Calculated properties

Crystal & Space group & Method & CIELAB lightness & CIE a* & CIE 1976 b* coordinate & C* (CIELAB color) \\
\hline
Ag$_4$ZnIn & P4/mmm, #123 & r2SCAN & 86 & 4 & 3 & 5 \\